Relaxed structures from a DFT study of an ordered monolayer of the thiol C8H18S (R-SH → RS* + H*, R = octyl, H* on a surface anion) on bare MgO(100)

They can include metastable forms, forms that only their symmetry keeps from distorting, and reference structures, such as a clean host or a free molecule. Many lattices were held, and may come from another functional. Learned potentials proposed many of the starting structures, and made any amorphous part.

A slab (16 C, 36 H, 15 Mg, 15 O and 2 S atoms), relaxed in rev-vdW-DF2 with the first 10 atoms held:
84
Lattice="-5.9328 2.9664 0 -2.9664 -5.9328 0 0 0 36" pbc="T T F"
O -4.468 -4.457 1
Mg -5.951 -2.973 1.04
Mg -2.985 -2.973 1.04
O -7.435 -1.491 1
O -4.468 -1.491 1
O -1.502 -1.491 1
Mg -5.951 -0.007 1.04
Mg -2.985 -0.007 1.04
Mg -0.018 -0.007 1.04
O -4.468 1.476 1
O -2.978 -2.985 3.142
Mg -7.425 -1.499 3.104
Mg -4.476 -1.486 3.15
Mg -1.511 -1.488 3.137
O -5.962 -0.01 3.149
O -0.008 -0.002 3.147
Mg -4.481 -4.457 3.153
O -5.959 -2.963 3.165
O -2.984 -0.009 3.152
Mg -4.446 1.481 3.157
Mg -3.039 -2.914 5.222
O -4.492 -1.477 5.244
Mg -0.076 -0.051 5.226
Mg -5.894 0.042 5.239
O -4.43 -4.472 5.265
O -1.497 -1.526 5.262
O -7.511 -1.442 5.322
O -4.474 1.506 5.28
Mg -5.882 -3.052 5.412
Mg -2.98 -0.019 5.367
H -7.218 -1.563 6.337
S -6.281 -2.107 7.87
H -3.542 -2.388 8.023
H -5.048 2.126 7.997
S -2.736 -0.096 8.074
H -4.026 0.23 8.336
C -7.723 -2.953 8.642
H -1.852 -2.24 8.625
H -2.653 -5.231 8.68
C -2.871 -1.818 8.689
H -6.434 -4.007 10.01
H -4.143 -3.878 10.014
C -7.389 -3.454 10.045
H -5.695 0.722 9.969
C -3.416 -1.842 10.113
H -4.419 -1.376 10.106
C -5.507 1.582 10.644
H -2.527 -3.717 10.733
C -3.53 -3.252 10.69
H -7.215 -2.584 10.705
H -0.528 -0.826 10.702
H -2.771 -1.222 10.764
H -5.163 -2.798 12.035
H -6.365 -0.715 11.986
H -4.174 0.508 11.965
C -5.132 1.059 12.031
C -4.152 -3.246 12.088
H -1.874 0.638 12.073
C -4.239 -4.631 12.724
H -3.558 -2.582 12.748
H -1.224 -2.266 12.694
C -6.194 0.155 12.651
H -4.943 1.917 12.706
H -3.227 -5.076 12.762
H -7.105 -2.085 14.044
H -4.89 -0.917 14.009
C -4.838 -4.621 14.13
H -5.871 -4.226 14.09
C -5.834 -0.341 14.052
H -2.451 -0.769 14.158
H -1.943 -3.598 14.69
C -6.927 -1.201 14.686
H -5.63 0.53 14.706
H -4.267 -3.915 14.766
H -0.844 -0.455 14.822
C -1.879 -0.065 14.793
H -5.656 -2.234 16.129
C -6.594 -1.655 16.106
C -2.463 -0.054 16.205
H -3.505 0.308 16.199
H -7.39 -2.291 16.527
H -2.46 -1.06 16.654
H -6.466 -0.788 16.777
H -1.883 0.612 16.866

A slab (16 C, 36 H, 15 Mg, 15 O and 2 S atoms), relaxed in rev-vdW-DF2 with the first 10 atoms held:
84
Lattice="-5.9328 2.9664 0 -2.9664 -5.9328 0 0 0 36" pbc="T T F"
O -4.468 -4.457 1
Mg -5.951 -2.973 1.04
Mg -2.985 -2.973 1.04
O -7.435 -1.491 1
O -4.468 -1.491 1
O -1.502 -1.491 1
Mg -5.951 -0.007 1.04
Mg -2.985 -0.007 1.04
Mg -0.018 -0.007 1.04
O -4.468 1.476 1
Mg -4.465 -4.464 3.145
O -5.953 -2.968 3.145
Mg -7.432 -1.478 3.103
Mg -1.517 -1.494 3.147
O -0.007 -0.002 3.136
Mg -4.461 1.466 3.144
O -2.985 -2.983 3.162
Mg -4.463 -1.478 3.159
O -5.957 -0.012 3.164
O -2.987 -0.002 3.152
Mg -5.899 -3.036 5.221
O -1.507 -1.492 5.223
Mg -0.078 -0.057 5.208
O -4.434 -4.46 5.285
Mg -3.035 -2.898 5.332
O -7.448 -1.597 5.258
O -4.506 -1.489 5.285
Mg -5.881 0.056 5.332
O -4.457 1.508 5.277
Mg -2.982 -0.008 5.392
H -7.392 -1.198 6.229
S -7.272 -0.143 7.735
H -7.74 -2.544 7.921
H -4.709 0.652 7.983
S -3.384 0.437 8.23
C -7.445 -1.746 8.632
H -4.12 -1.81 8.685
H -6.469 -2.05 9.045
H -3.513 -4.272 9.306
C -3.672 -1.018 9.307
H -2.667 -1.371 9.583
C -2.555 -4.617 9.738
H -6.125 2.199 9.771
H -5.504 -0.308 10.212
H -2.241 -3.835 10.456
C -8.704 -2.971 10.476
C -4.53 -0.724 10.534
H -5.162 -2.791 10.718
H -7.732 -3.36 10.838
H -4.049 0.057 11.151
H -1.738 0.527 11.287
C -4.753 -1.992 11.368
H -3.778 -2.371 11.727
C -0.765 0.146 11.655
H -1.392 -1.922 11.759
H -6.663 -1.405 12.202
H -3.345 -5.007 12.341
C -0.98 -1.148 12.436
C -5.69 -1.792 12.56
H -6.332 -3.854 12.695
H -5.933 1.429 12.773
H -5.28 -1.008 13.226
H -2.883 -0.592 13.31
C -5.918 -3.074 13.364
C -1.901 -0.982 13.644
H -4.945 -3.466 13.715
H -2.526 -3.046 13.753
H -7.83 -2.513 14.214
H -1.485 -0.205 14.316
C -2.109 -2.276 14.43
C -6.851 -2.893 14.562
H -4.514 0.976 14.697
H -7.059 0.301 14.755
H -6.444 -2.11 15.232
H -4.012 -1.726 15.348
C -4.097 1.755 15.364
C -3.022 -2.111 15.645
H -3.117 1.369 15.701
H -3.176 -3.069 16.168
H -6.005 2.326 16.254
H -2.594 -1.397 16.369
C -5.018 1.948 16.568
H -5.179 1.004 17.113
H -7.56 -3.255 17.277

A slab (16 C, 36 H, 15 Mg, 15 O and 2 S atoms), relaxed in rev-vdW-DF2 with the first 10 atoms held:
84
Lattice="-8.8991 5.9328 0 -2.9664 -2.9664 0 0 0 36" pbc="T T F"
O -4.468 -1.491 1
O -1.502 -1.491 1
Mg -5.951 -0.007 1.04
Mg -2.985 -0.007 1.04
Mg -0.018 -0.007 1.04
O -7.435 1.476 1
O -4.468 1.476 1
Mg -8.917 2.96 1.04
Mg -5.951 2.96 1.04
O -7.435 4.442 1
Mg -4.471 -1.487 3.142
O -5.957 -0.002 3.128
O -2.983 -0.009 3.136
Mg -4.455 1.462 3.134
Mg -7.436 4.448 3.106
Mg -1.505 -1.486 3.167
Mg -7.439 1.479 3.154
O -8.915 2.958 3.185
O -5.967 2.974 3.156
O -8.902 5.911 3.156
O -4.483 -1.475 5.244
Mg -5.94 -0.02 5.223
Mg -5.891 2.894 5.244
Mg -3.06 -2.9 5.253
O -1.502 -1.491 5.26
Mg -2.989 0 5.345
O -7.426 1.459 5.268
O -4.47 1.473 5.26
Mg -8.903 2.963 5.383
O -7.453 4.401 5.355
H -7.346 4.71 6.384
H -6.379 3.147 7.794
S -9.595 2.617 7.873
H -3.482 1.606 7.97
S -3.376 0.26 8.051
H -7.829 0.997 8.29
C -5.961 3.961 8.427
H -1.022 -0.009 8.592
C -1.925 0.207 9.188
H -4.796 -1.745 9.603
H -5.925 1.512 9.707
H -2.143 -1.834 9.837
C -6.316 3.639 9.877
H -7.415 3.555 9.957
C -2.102 -0.828 10.288
H -4.549 2.456 10.284
C -5.649 2.354 10.372
H -8.978 1.523 10.516
H -3.06 -0.653 10.81
H -8.891 5.049 10.75
C -0.949 -0.77 11.292
H -5.512 -0.112 11.617
H -0.922 0.232 11.76
C -6 1.987 11.815
H -7.095 1.842 11.906
H -9.923 3.096 11.903
H -4.181 0.889 12.213
C -5.274 0.731 12.299
C -9.947 4.094 12.379
H -5.748 2.836 12.483
H -2.032 -1.767 12.88
H -7.858 4.173 12.919
C -8.839 4.186 13.428
H -2.133 1.204 13.51
C -5.611 0.326 13.734
H -6.702 0.156 13.823
H -8.902 5.165 13.94
H -8.821 2.09 13.95
H -3.774 -0.753 14.099
C -4.863 -0.927 14.196
H -5.379 1.166 14.418
C -8.88 3.067 14.467
H -9.86 3.078 14.981
H -6.789 3.15 14.979
C -7.761 3.155 15.504
C -5.192 -1.336 15.631
H -3.303 1.428 15.75
H -1.679 0.72 15.927
H -7.82 4.133 16.016
H -7.703 1.045 16.068
H -4.925 -0.538 16.343
C -7.781 2.037 16.544
H -8.714 2.051 17.13
H -6.94 2.134 17.25

A slab (8 C, 18 H, 9 Mg, 9 O and 1 S atoms), relaxed in rev-vdW-DF2 with the first 6 atoms held:
45
Lattice="-5.9328 2.9664 0 -2.9664 -2.9664 0 0 0 36" pbc="T T F"
O -4.468 -1.491 1
O -1.502 -1.491 1
Mg -5.951 -0.007 1.04
Mg -2.985 -0.007 1.04
Mg -0.018 -0.007 1.04
O -4.468 1.476 1
Mg -4.463 -1.494 3.144
O -5.95 -0.007 3.143
O -2.985 -0.006 3.139
Mg -4.473 1.482 3.144
Mg -1.501 -1.49 3.152
O -0.018 -0.007 3.154
Mg -5.952 -0.002 5.234
Mg -2.982 -0.005 5.219
O -4.474 -1.479 5.293
O -1.504 -1.487 5.288
Mg -0.014 -0.008 5.317
O -4.455 1.467 5.293
H -4.538 -1.299 7.825
S -6.068 2.723 8.138
H -2.44 0.21 8.318
C -4.522 -2.133 8.546
H -8.064 0.586 8.602
H -5.842 0.042 9.575
C -4.565 -1.654 9.991
H -3.751 1.535 10.016
H -3.664 -1.05 10.209
C -5.822 -0.826 10.262
H -1.558 0.446 10.677
H -7.246 1.322 11.231
C -5.936 -0.323 11.701
H -8.091 -0.164 11.67
H -5.061 0.309 11.945
C -7.221 0.467 11.936
H -5.897 -1.179 12.402
H -2.779 -0.374 12.809
H -3.607 -1.848 13.301
C -7.387 0.983 13.364
C -2.751 -1.195 13.55
H -6.522 1.621 13.632
H -7.366 0.131 14.071
C -2.929 -0.623 14.955
H -3.883 -0.077 15.051
H -2.116 0.077 15.206
H -2.922 -1.422 15.714

A slab (8 C, 18 H, 9 Mg, 9 O and 1 S atoms), relaxed in rev-vdW-DF2 with the first 6 atoms held:
45
Lattice="-5.9328 2.9664 0 -2.9664 -2.9664 0 0 0 36" pbc="T T F"
O -4.468 -1.491 1
O -1.502 -1.491 1
Mg -5.951 -0.007 1.04
Mg -2.985 -0.007 1.04
Mg -0.018 -0.007 1.04
O -4.468 1.476 1
Mg -4.462 -1.495 3.142
O -5.95 -0.008 3.14
O -2.987 -0.004 3.141
Mg -4.473 1.483 3.143
Mg -1.5 -1.488 3.151
O -0.017 -0.005 3.151
Mg -5.949 -0.005 5.219
Mg -2.981 -0.007 5.227
O -4.477 -1.478 5.291
O -1.494 -1.485 5.277
Mg -0.017 0.002 5.312
O -4.46 1.469 5.3
H -6.482 0.441 7.819
S -2.911 -2.79 8.138
H -4.001 1.722 8.085
H -2.802 -1.448 8.284
C -7.091 -0.216 8.466
H -4.548 0.001 9.543
H -5.163 -1.633 9.799
C -6.68 -0.094 9.928
C -5.253 -0.59 10.161
H -6.773 0.96 10.248
H -7.381 -0.675 10.554
H -2.686 -0.513 11.247
H -3.371 -2.124 11.465
C -4.818 -0.53 11.626
C -3.414 -1.087 11.853
H -4.869 0.514 11.99
H -5.54 -1.1 12.242
H -6.787 1.85 12.915
H -7.514 0.255 13.118
C -2.976 -1.077 13.317
C -7.519 1.285 13.522
H -2.989 -0.038 13.704
H -3.714 -1.636 13.926
C -7.069 1.261 14.981
H -6.058 0.834 15.085
H -1.116 -0.689 15.409
H -7.754 0.655 15.597

A slab (8 C, 18 H, 9 Mg, 9 O and 1 S atoms), relaxed in rev-vdW-DF2 with the first 6 atoms held:
45
Lattice="-5.9328 2.9664 0 -2.9664 -2.9664 0 0 0 36" pbc="T T F"
O -4.468 -1.491 1
O -1.502 -1.491 1
Mg -5.951 -0.007 1.04
Mg -2.985 -0.007 1.04
Mg -0.018 -0.007 1.04
O -4.468 1.476 1
Mg -4.461 -1.494 3.143
O -5.948 -0.008 3.14
O -2.986 -0.004 3.142
Mg -4.471 1.482 3.144
Mg -1.499 -1.488 3.152
O -0.016 -0.005 3.152
Mg -5.948 -0.004 5.221
Mg -2.978 -0.006 5.231
O -4.475 -1.479 5.298
O -1.493 -1.484 5.279
Mg -0.015 0.002 5.314
O -4.458 1.469 5.298
H -6.452 0.42 7.813
S -2.877 -2.834 8.148
H -3.956 1.695 8.077
H -2.791 -1.494 8.33
C -7.05 -0.244 8.461
H -4.501 -0.011 9.523
H -5.099 -1.651 9.783
C -6.63 -0.124 9.921
C -5.196 -0.609 10.145
H -6.727 0.93 10.242
H -7.323 -0.709 10.552
H -2.629 -0.558 11.197
H -3.323 -2.154 11.481
C -4.753 -0.543 11.608
C -3.352 -1.105 11.834
H -4.796 0.506 11.962
H -5.476 -1.101 12.233
H -6.719 1.749 12.819
H -7.505 0.209 13.172
C -2.885 -1.048 13.289
C -7.45 1.266 13.495
H -2.845 0.007 13.625
H -3.632 -1.545 13.937
C -6.941 1.337 14.933
H -5.954 0.858 15.035
H -0.91 -0.585 15.27
H -7.632 0.83 15.625

A slab (16 C, 36 H, 21 Mg, 21 O and 2 S atoms), relaxed in rev-vdW-DF2 with the first 14 atoms held:
96
Lattice="-8.8991 2.9664 0 -2.9664 -5.9328 0 0 0 36" pbc="T T F"
O -4.468 -4.457 1
Mg -8.917 -2.973 1.04
Mg -5.951 -2.973 1.04
Mg -2.985 -2.973 1.04
O -10.401 -1.491 1
O -7.435 -1.491 1
O -4.468 -1.491 1
O -1.502 -1.491 1
Mg -8.917 -0.007 1.04
Mg -5.951 -0.007 1.04
Mg -2.985 -0.007 1.04
Mg -0.018 -0.007 1.04
O -7.435 1.476 1
O -4.468 1.476 1
Mg -4.467 -4.444 3.14
O -8.918 -2.984 3.135
O -2.99 -2.963 3.147
Mg -10.384 -1.492 3.135
Mg -4.48 -1.49 3.109
Mg -1.489 -1.494 3.143
O -8.922 -0.005 3.145
O -0.023 0.002 3.137
Mg -7.443 1.466 3.147
O -5.941 -2.973 3.171
Mg -7.434 -1.486 3.159
O -5.941 -0.017 3.166
O -2.99 -0.01 3.15
Mg -4.474 1.474 3.151
Mg -8.924 -2.962 5.231
Mg -2.91 -3.026 5.226
O -7.439 -1.5 5.233
Mg -2.917 0.042 5.229
Mg -0.01 -0.013 5.237
O -4.452 -4.429 5.292
O -10.4 -1.512 5.262
O -4.354 -1.491 5.298
O -1.509 -1.471 5.268
Mg -6.029 0.051 5.327
O -4.484 1.439 5.288
O -7.444 1.499 5.274
Mg -6.031 -3.034 5.359
Mg -8.928 -0.008 5.369
H -4.72 -1.491 6.277
H -7.494 1.673 7.677
S -5.887 -1.547 7.759
H -3.091 -0.14 8.004
S -9.167 0.007 8.129
H -8.103 -0.857 8.238
C -8.17 1.492 8.529
H -8.89 2.328 8.58
H -3.829 -2.396 8.747
C -4.481 -1.528 8.946
C -3.653 -0.242 8.957
H -4.321 0.637 9.009
H -8.763 -3.253 9.152
H -4.181 -4.744 9.37
H -6.767 0.447 9.779
C -7.377 1.367 9.824
C -9.436 -3.353 10.027
H -10.045 -2.428 10.047
H -4.908 -1.686 9.951
H -1.999 -1.109 10.058
C -2.672 -0.232 10.133
C -4.81 -4.889 10.272
H -5.487 -4.014 10.307
H -7.077 -2.059 10.585
H -8.066 1.25 10.681
H -2.412 -3.524 10.847
H -3.246 -0.38 11.069
C -8.586 -3.425 11.295
H -4.977 1.606 11.259
H -3.276 -5.811 11.488
C -3.929 -4.918 11.523
C -7.719 -2.182 11.479
H -8.37 -1.287 11.502
C -3.065 -3.676 11.729
H -3.711 -2.779 11.785
H -5.42 -0.769 12.001
H -9.244 -3.556 12.177
H -9.566 0.611 12.331
H -4.577 -5.058 12.411
H -6.173 -3.082 12.703
C -6.852 -2.207 12.737
H -10.462 -1.691 12.933
C -6.03 -0.929 12.91
C -2.201 -3.756 12.99
H -6.717 -0.064 12.964
C -1.328 -2.52 13.198
H -1.942 -1.612 13.317
H -7.495 -2.354 13.627
H -2.855 -3.904 13.87
H -4.413 -1.787 14.097
C -5.123 -0.944 14.138
H -9.59 0.352 14.093
H -4.536 -0.014 14.22
H -5.711 -1.052 15.065

A slab (16 C, 36 H, 21 Mg, 21 O and 2 S atoms), relaxed in rev-vdW-DF2 with the first 14 atoms held:
96
Lattice="-8.8991 2.9664 0 -2.9664 -5.9328 0 0 0 36" pbc="T T F"
O -4.468 -4.457 1
Mg -8.917 -2.973 1.04
Mg -5.951 -2.973 1.04
Mg -2.985 -2.973 1.04
O -10.401 -1.491 1
O -7.435 -1.491 1
O -4.468 -1.491 1
O -1.502 -1.491 1
Mg -8.917 -0.007 1.04
Mg -5.951 -0.007 1.04
Mg -2.985 -0.007 1.04
Mg -0.018 -0.007 1.04
O -7.435 1.476 1
O -4.468 1.476 1
Mg -4.459 -4.453 3.131
O -8.912 -2.978 3.136
Mg -10.383 -1.492 3.14
Mg -4.478 -1.482 3.099
Mg -1.488 -1.499 3.147
O -2.996 -0.014 3.148
O -0.024 0.002 3.135
Mg -4.487 1.467 3.147
O -5.936 -2.969 3.156
O -2.998 -2.961 3.151
Mg -7.435 -1.473 3.167
O -8.919 -0.007 3.152
O -5.94 -0.021 3.172
Mg -7.439 1.465 3.157
Mg -8.921 -2.96 5.238
Mg -6.007 -3.025 5.239
Mg -2.913 -3.035 5.239
Mg -2.926 0.036 5.216
Mg -0.011 -0.013 5.24
O -4.459 -4.44 5.281
O -10.396 -1.507 5.264
O -7.419 -1.515 5.271
O -1.526 -1.474 5.26
O -7.45 1.514 5.26
O -4.462 1.451 5.265
O -4.394 -1.555 5.367
Mg -8.923 -0.003 5.39
Mg -6.041 0.079 5.417
H -4.615 -1.358 6.368
H -1.038 -0.575 7.681
H -8.144 2.426 7.713
S -5.579 -0.637 7.894
H -3.82 1.06 7.9
S -9.067 0.239 8.113
C -9.044 2.065 8.245
H -7.703 0.007 8.255
H -8.847 -3.702 8.618
C -4.467 0.601 8.67
H -4.247 -4.487 9.083
H -2.484 -4.298 9.068
H -3.82 0.079 9.393
C -5.283 1.681 9.374
H -6.737 -2.7 9.519
C -3.322 -4.747 9.636
C -0.195 -0.337 9.661
H -6.018 1.186 10.037
C -7.42 -3.258 10.187
H -8.988 -1.769 10.22
H -1.04 -0.795 10.207
H -8.176 2.35 10.208
H -4.452 -2.339 10.418
H -2.693 -2.167 10.413
H -6.783 -3.806 10.907
C -8.312 -2.271 10.94
C -3.375 -4.117 11.028
C -3.538 -2.599 10.986
H -6.885 -0.66 11.004
H -4.212 -4.558 11.602
H -2.452 -4.375 11.583
H -8.967 -2.826 11.641
C -7.54 -1.204 11.711
H -2.926 -0.017 11.701
H -9.137 0.247 11.678
H -4.682 -0.186 11.782
C -3.746 -0.434 12.316
C -3.592 -1.954 12.372
H -6.868 -1.688 12.447
C -8.457 -0.21 12.424
H -7.03 1.407 12.448
H -4.435 -2.388 12.946
H -2.674 -2.211 12.935
H -9.107 -0.753 13.138
H -0.386 -0.573 13.059
C -7.703 0.896 13.161
H -6.841 -4.603 13.603
C -3.742 0.239 13.687
C -8.632 1.921 13.811
H -7.045 0.445 13.927
H -2.793 0.054 14.216
H -11.035 -3.21 14.314
H -4.558 -0.149 14.32
H -9.282 1.444 14.563

A slab (16 C, 36 H, 21 Mg, 21 O and 2 S atoms), relaxed in rev-vdW-DF2 with the first 14 atoms held:
96
Lattice="-8.8991 2.9664 0 -2.9664 -5.9328 0 0 0 36" pbc="T T F"
O -4.468 -4.457 1
Mg -8.917 -2.973 1.04
Mg -5.951 -2.973 1.04
Mg -2.985 -2.973 1.04
O -10.401 -1.491 1
O -7.435 -1.491 1
O -4.468 -1.491 1
O -1.502 -1.491 1
Mg -8.917 -0.007 1.04
Mg -5.951 -0.007 1.04
Mg -2.985 -0.007 1.04
Mg -0.018 -0.007 1.04
O -7.435 1.476 1
O -4.468 1.476 1
Mg -4.474 -4.457 3.13
O -5.946 -2.978 3.134
O -2.979 -2.985 3.141
Mg -10.384 -1.497 3.109
Mg -4.485 -1.475 3.134
Mg -1.501 -1.501 3.135
O -2.978 -0.014 3.137
O -8.926 -2.965 3.166
Mg -7.435 -1.485 3.162
O -8.928 -0.005 3.17
O -5.951 0 3.15
O -0.016 -0.002 3.151
Mg -7.415 1.476 3.165
Mg -4.478 1.476 3.15
Mg -5.952 -2.971 5.235
Mg -3.049 -2.922 5.211
O -7.439 -1.494 5.237
Mg -0.084 -0.051 5.227
Mg -2.992 0.002 5.234
O -4.464 -4.46 5.284
O -10.511 -1.469 5.281
O -4.466 -1.496 5.257
O -1.518 -1.51 5.288
Mg -8.841 0.047 5.321
O -7.435 1.521 5.296
O -4.429 1.465 5.268
Mg -8.833 -3.046 5.376
Mg -5.937 -0.023 5.37
H -10.129 -1.492 6.26
S -9.127 -1.622 7.811
H -3.985 -1.396 7.755
H -2.672 -4.598 7.973
S -5.851 0.067 8.069
H -6 -2.916 8.15
H -7.027 -0.598 8.297
C -4.68 -1.249 8.598
H -7.784 1.975 8.574
C -10.741 -1.806 8.689
C -5.352 -2.565 8.979
H -4.557 -3.329 9.099
H -1.193 -0.425 9.231
C -10.904 -3.175 9.338
H -10.815 -1.008 9.447
H -4.113 -0.845 9.453
H -7.461 -4.153 9.79
C -0.4 -0.414 10.007
H -10.094 -3.317 10.079
H -6.979 -1.744 10.158
H -9.081 0.405 10.173
C -6.174 -2.495 10.265
C -6.805 -3.838 10.623
H -2.587 -2.064 10.639
H -3.595 -5.487 10.667
H -6.013 -4.609 10.712
C -9.362 1.259 10.822
H -5.525 -2.144 11.09
C -1.834 -1.966 11.447
H -6.006 0.534 11.37
H -8.596 1.301 11.621
H -8.381 -2.997 11.839
H -10.415 -1.122 11.758
C -7.621 -3.801 11.914
H -3.981 -3.627 12.019
H -2.142 -1.084 12.042
C -5.351 0.807 12.22
C -1.884 -3.213 12.332
H -4.593 0.002 12.291
H -6.967 -3.521 12.762
C -3.283 -3.517 12.87
H -7.538 -0.782 12.972
H -2.993 -5.658 13.17
H -10.08 -0.125 13.178
H -3.647 -2.648 13.45
H -6.932 1.641 13.433
C -6.176 0.836 13.507
C -3.333 -4.775 13.737
C -6.866 -0.496 13.798
H -6.127 -1.306 13.913
H -4.354 -4.981 14.097
H -5.521 1.113 14.354
H -2.677 -4.676 14.618
H -7.467 -0.455 14.72
